First-principles data

According to DFT (PBEsol), Ba2NbSnO6 in P4/mmm, tetragonal has a V/N of 14.3 Å³ per atom.

At the r2SCAN meta-GGA level, TiIn in P-6m2, hexagonal (remark: doubtful) shows a V/N of 20.1 Å³ per atom.

At the DFT (PBE) level, CaIn2Se4 in I-4, tetragonal shows a V/N of 30.3 Å³ per atom.

At the PET-OMat-S (machine-learned potential) level, Ta2Nb2WGe5 in R-3m, rhombohedral shows a V/N of 18.1 Å³ per atom.